Computed values

| Compound | Space group | Functional | Result | lab value |
|---|---|---|---|---|
| triclinic FrPH | P1, No. 1 | r2SCAN+rVV10 | volume per atom 32.8 Å³ per atom | - |
| trigonal cesium thallium mercury bromide (Cs<sub>3</sub>TlHg<sub>2</sub>Br<sub>8</sub>) | P-3m1, No. 164 | r2SCAN+rVV10 | Cs 5p electron count per atom (filled states) 6.0; centre of gravity of the occupied Cs 5p states with respect to the top of the valence band -7.69 eV; Tl 6s electron count per atom (filled states) 1.9; centre of gravity of the occupied Tl 6s states with respect to the top of the valence band -3.63 eV; Tl 6p electron count per atom (filled states) 1.0; Hg 5d electron count per atom (filled states) 10 | - |
| monoclinic MgMnO(PO<sub>4</sub>) | Cc, No. 9 | r2SCAN+U | modulus of rigidity (G) 51.6 GPa; Young's modulus E 135 GPa; Poisson coefficient 0.31; mass density 3.62 g/cc; bulk modulus under hydrostatic loading 116 GPa; universal anisotropy factor A<sub>U</sub> 0.92 | - |
| hexagonal cesium potassium zinc antimonide (CsK<sub>3</sub>ZnSb<sub>2</sub>) | P6<sub>3</sub>/mmc, No. 194 | r2SCAN+rVV10 | modulus of rigidity (G) 6.0 GPa; Young's modulus E 16.0 GPa; Poisson coefficient 0.32; mass density 3.29 g/cc; bulk modulus under hydrostatic loading 14.9 GPa; universal anisotropy factor A<sub>U</sub> 2.1 | - |
| hexahydroborite (Ca[B(OH)<sub>4</sub>]<sub>2</sub>·2H<sub>2</sub>O) | - | r2SCAN+rVV10 | modulus of rigidity (G) 19.9 GPa; Young's modulus E 51.1 GPa; Poisson coefficient 0.28; mass density 2.00 g/cc; bulk modulus under hydrostatic loading 38.2 GPa; universal anisotropy factor A<sub>U</sub> 1.2 | density 1.88 g/cm³ (hexahydroborite, calculated from X-ray cell) |
| monoclinic CsZrBS<sub>4</sub> | P2<sub>1</sub>/m, No. 11 | HSE06 | calculated band gap 2.04 eV | - |
| orthorhombic intermetallic La<sub>3</sub>Ru<sub>2</sub>Sn<sub>2</sub> | Immm, No. 71 | r2SCAN | E<sub>form</sub> -0.56 eV atom⁻¹ | - |
| tetragonal intermetallic Sr<sub>2</sub>Ir<sub>3</sub>CuGa<sub>4</sub> | P-4m2, No. 115 | r2SCAN | reflectivity for light of wavelength 450 nm 55 %; reflectivity for light of wavelength 550 nm 57 %; reflectivity for light of wavelength 633 nm 58 %; reflectivity for light of wavelength 650 nm 59 % | - |